First-principles data

According to HSE06, interstitial Fe in wurtzite GaN [P63mc] (charge +2, 4 unpaired electrons) has a distance from Fe to N (the 3 nearest N) of 1.96 Å, a distance from Fe to Ga (the 3 nearest Ga) of 2.44 Å and a distance from Fe to Ga (the 4th to 6th nearest Ga) of 2.44 Å.